First-principles data

Within r²SCAN, Fe2 Ga1 Ti1 [Fm-3m, no. 225] ((001) in-plane biaxial strain of +1.5%, no out-of-plane cell relaxation) (remark: doubtful: the cells may differ in a second way, such as a distortion that only some of them made, so their differences needn't come from the stated change) is found to have a density of states within about 0.2 eV of the Fermi level of 1.054 states/eV per atom.
Lu1 O4 W1 [Cmmm, no. 65] (in the unit cell of ScWO4) was studied in PBEsol, where its density of states within about 0.2 eV of the Fermi level equals 0.267 states/eV per atom.